First-principles data

otherwise H-covered Ge(001)-2×1, reaction Ge2H6(g) → Ge2H5* + H* (dissociative adsorption) at the two atoms of one dimer (bare Ge and bare Ge), 2.56 nm² cell by rev-vdW-DF2//r2SCAN+rVV10 (remark: not checked against measurements) → E_ads before reaction (negative = bound) -0.48 eV, reaction energy from separated reactants to product -1.62 eV
α-cristobalite SiO₂(101) with 4.9 single Si-OH groups per nm², reaction O-Hf(NEtMe)3* + NH2 → O-Hf(NEtMe)2(NMeCHMe)* + NH3 (hydrogen abstraction by a radical; following O-H* + Hf(NEtMe)4 → O-Hf(NEtMe)3* + HNEtMe; the grafted Hf is bonded to one O and one OH of the surface), 1.63 nm² cell by HSE06-D3(BJ)//r2SCAN+rVV10 (remark: not checked against measurements) → E_ads before reaction (negative = bound) -0.07 eV, reaction energy from separated reactants to separated products -0.89 eV, product-complex energy relative to the separated reactants (products adsorbed, not yet desorbed) -1.03 eV, desorption energy of the gaseous product 0.14 eV
clean Si(001)-(2×1) surface with rebonded SB step edges, reaction PH3(g) → PH2* + H* (dissociative adsorption) at two neighbouring rebonded atoms at a step's foot (bare Si and bare Si), 4.73 nm² cell by rev-vdW-DF2//r2SCAN+rVV10 (remark: not checked against measurements; other bonds change too; the steps were kept buckled, though a level form with spins is lower in some methods) → E_ads before reaction (negative = bound) -1.17 eV
β-Si₃N₄(0001) terminated with 6.0 NH₂ and 6.0 NH groups per nm², reaction N-H* + ZnEt2 → N-ZnEt* + C2H6 (first ligand exchange), 1.50 nm² cell by r2SCAN+rVV10 (remark: not checked against measurements) → E_ads before reaction (negative = bound) -0.75 eV, reaction energy from separated reactants to separated products -1.00 eV, overall reaction energy at the best site found, separated reactants to separated products -1.33 eV, product-complex energy relative to the separated reactants (products adsorbed, not yet desorbed) -1.25 eV, desorption energy of the gaseous product 0.26 eV
Si₀.₅Ge₀.₅(100)-(2×1), with one Cl on each dimer atom, etch step (*Si)2GeCl2 + HCl(g) → (*Si)GeCl3 + *SiH (HCl breaking the Ge-Si back bond; once the site has reacted with 1 Cl2), at a site where one Ge atom starts bonded to Cl at 2.14, Cl at 2.24, Si at 2.37, Si at 2.46 Å, 1.22 nm² cell by rev-vdW-DF2//r2SCAN+rVV10 (remark: not checked against measurements; includes the strain of a crowded layer; one random arrangement of the alloy) → E_ads before reaction (negative = bound) -0.17 eV, reaction energy relative to the separated reactants -0.68 eV
4H-SiC(0001), with one H on each top Si atom, etch step (*C)3SiH + H(g) → (*C)2SiH2 + *C• (H• breaking the Si-C back bond, from the Si side), 0.98 nm² cell by RPBE//r2SCAN+rVV10 (remark: not checked against measurements; on the hexagonally stacked one of this polytype's two terraces) → adsorption energy E_ads before reaction (negative = exothermic) 0.08 eV, product energy relative to the separated reactants 0.60 eV
am-HfO₂ with 6.7 F per nm² of surface, ligand transfer F* + SOCl2 → Cl* + SOFCl, which hands Cl to a top Hf atom (originally bonded to 5 F and 1 O), 1.19 nm² cell by r2SCAN+rVV10 (remark: not checked against measurements; one patch of a glass that a learned potential made; the surface is metastable, as it has a lower form) → E_ads before reaction (negative = bound) -0.94 eV, reaction energy from the separated reactants to the separated products 0.19 eV, final-state energy before desorption, relative to the separated reactants -0.10 eV, product desorption energy 0.29 eV
bare WC(0001), ending in W, etch step CCl4(g) → CCl3 (on 3 W) + Cl (on 3 W) (CCl4 breaking its C-Cl bond), 0.88 nm² cell by r2SCAN+rVV10 (remark: not checked against measurements) → E_ads before reaction (negative = bound) -1.71 eV, reaction energy relative to the separated reactants -3.89 eV
hydroxylated β-Ga₂O₃ substrate, (010) face, OH site density 5.8 nm^-2 (terminal) and 5.8 nm^-2 (bridging), reaction OH* + aniline → NHPh* + H2O (surface group's replacement), 1.37 nm² cell by RPBE//r2SCAN+rVV10 (remark: not checked against measurements) → E_ads before reaction (negative = bound) -0.08 eV, reaction energy from separated reactants to separated products 0.60 eV, overall reaction energy at the best site found, separated reactants to separated products 0.79 eV, product-complex energy relative to the separated reactants (products adsorbed, not yet desorbed) 0.95 eV, desorption energy of the gaseous product -0.35 eV
(110) MgF₂, ligand transfer F* + SiHCl(CH3)2 → Cl* + SiHF(CH3)2, which hands Cl to a top Mg atom (originally bonded to 5 F), 1.58 nm² cell by RPBE//r2SCAN+rVV10 (remark: not checked against measurements) → E_ads before reaction (negative = bound) -0.12 eV, final-state energy before desorption, relative to the separated reactants 0.49 eV